Simulation summary

a-HfO2 (6.7 OH/nm²), tricarbonyl(trimethylenemethane)ruthenium adsorbed on a full inhibitor layer of butylphosphonic acid (bound by BuPO3H2 + OH* → PC4H10O3* + H2O; 3.3 per nm²), less one molecule per cell,, 1.19 nm² surface unit cell by transition-state theory on HSE06-D3(BJ)//r2SCAN+rVV10 (remark: not checked against measurements; one patch of a glass that a learned potential made; with estimated vibrations) => Arrhenius activation energy of molecular desorption (250 °C) 0.85 eV, log10 of the rate constant of molecular desorption in s⁻¹ (150 °C) 7.4, log10 of the rate constant of molecular desorption in s⁻¹ (250 °C) 9.4, log10 of the rate constant of molecular desorption in s⁻¹ (350 °C) 10.7